Calculated properties

With PBEsol+DMFT, we obtain for tungsten on the niobium site (WNb) in CrTa2NbC4 (space group R3m, #160) (site fraction 1/4) a largest persistent d-electron local moment in the paramagnet of 1.633 μ_B and a maximum short-time (τ = 0) d-shell moment of 2.399 μ_B. With PBEsol+DMFT, we obtain for a (001) surface slab of Fe2Pt (ca. 11 Å thick, outermost iron exchanged for cobalt) a largest persistent d-electron local moment in the paramagnet of 2.279 μ_B and a maximum short-time (τ = 0) d-shell moment of 2.639 μ_B.